Calculated properties

DFT (r2SCAN) predicts that a phosphorus-on-silicon substitution paired with the fluorine interstitial (P<sub>Si</sub>–F<sub>i</sub>) in low quartz (SiO<sub>2</sub>) (charge +1, C1 symmetry, local vibrational mode: the only one, mainly a stretch of O-P) (remark: its lab check passed, but had no case like this; may lie within the host's longitudinal optical band) has a harmonic frequency of 1254 cm-1.

r²SCAN+rVV10 predicts that a gain peak (mostly the symmetric Ge-H stretch of GeH3 bonded to Ge) in the infrared difference spectrum (after less before, reacting groups only, field normal to the surface, 20 cm-1 line width) of the step GeH4(g) → GeH3* + H* (at the two atoms of one dimer (bare Ge and bare Ge)) on Si(001)-(2×1) surface terminated with hydrogen except at the reaction site (cell covering 2.4 square nanometres) (remark: the product may have lower forms) has a harmonic vibrational frequency of 2117 cm-1.